compound & case & method & remark & ⟨ICOHP⟩ of intact Al–O back bonds, before modification, surface Al sites taking up 1 added F [eV] & post-modification mean ICOHP of surviving back bonds to O at surface Al bonded to 1 added F [eV] \\
\hline
fluorinated (0001)-oriented α-phase Al$_2$O$_3$ with 15.3 bridging F nm⁻², loaded with 4.4 HF nm⁻² & A = 1.37 nm² per surface cell & r2SCAN+rVV10 & a rebuilt layer, which a real surface needn't reach; from a provisional projection & -4.61 & -4.75 \\